HSE06 predicts that substitutional Ge on the As site (Ge_As) (site 3 of 4) in Al4As4InP [#160] (substitution level 1/16) (remark: doubtful: it includes the strain energy of another functional's geometry) has a substitution energy of 2.2 eV.
PBEsol predicts that substitutional N on the C site (N_C) in CTi2Tl MAX phase (substitution level 1/8) has a substitution energy of -2.1 eV.
PBEsol gives substitutional Pd on the Ni site (Pd_Ni) (next to 4 Cu and 8 Ni) in CuNi3 [#12] (substitution level 1/27) a substitution energy of 0.1 eV.
SevenNet-l3i5+D3(BJ) (machine-learned potential) predicts that substitutional Pb on the Ir site (Pb_Ir) in Ir2S3 (iridium(III) sulfide) [#60] (substitution level 1/16) has a substitution energy of 2.0 eV.
r2SCAN predicts that substitutional Cd on the Cu site (Cd_Cu) (6-fold site) in Cu7LaO12 [#204] (substitution level 1/14) has a substitution energy of 0.0 eV.
PET-OMAD-S (machine-learned potential) gives substitutional Cd on the Zn site (Cd_Zn) in AlY2Zn [#38] (substitution level 1/6) a substitution energy of 0.1 eV.
SCAN gives Pb substituting for Ga in GaAlB2As4 [Amm2] (1 in 4) (remark: doubtful: it includes the strain energy of another functional's geometry) a substitution energy of 2.7 eV.
r2SCAN gives substitutional Ni on the Al site (Ni_Al) (6-fold site) in Al2O5Si [#58] (substitution level 1/8) a substitution energy of 5.8 eV.
r2SCAN gives P substituting for Te in Y4C2Te [P21/m] (1 in 4) a substitution energy of -0.2 eV.
r²SCAN+rVV10 gives substitutional Sn on the Mg site (Sn_Mg) in MgAl2O4 (magnesium aluminate) [#63] (substitution level 1/6) a substitution energy of 6.9 eV.
SOGGA predicts that substitutional Ag on the Pd site (Ag_Pd) in Au2PdSn3 [#167] (substitution level 1/4) has a substitution energy of 1.1 eV.
TM predicts that substitutional Ti on the Hf site (Ti_Hf) (4-fold site) in CHf3N2Nb [#107] (substitution level 1/15) (remark: doubtful: it includes the strain energy of another functional's geometry) has a substitution energy of 0.1 eV.
r²SCAN+rVV10 gives Cr substituting for Ta in Ta2N [P-31m] (1 in 18) (remark: doubtful: it includes the strain energy of another functional's geometry) a substitution energy of 1.4 eV.
SevenNet-0 (machine-learned potential) predicts that Cd substituting for Al (site 3 of 3) in Sc6InAl5 [C2/m] (1 in 10) has a substitution energy of 0.4 eV.
MACE-MPA-0 (machine-learned potential) gives substitutional Si on the Sb site (Si_Sb) (site 1 of 3) in AlGa3In2Sb6 [#115] (substitution level 1/12) a substitution energy of 0.9 eV.
SevenNet-0+D3(BJ) (machine-learned potential) gives substitutional O on the F site (O_F) (site 4 of 6) in Bi2F12Mg [#2] (substitution level 1/24) a substitution energy of 3.2 eV.